Simulation summary

Fe2B2O5 (iron pyroborate) (P-1); PBEsol; formation energy -1.72 eV per atom
TbMnO3 (terbium manganite) (Pnma); LDA; formation energy -2.92 eV per atom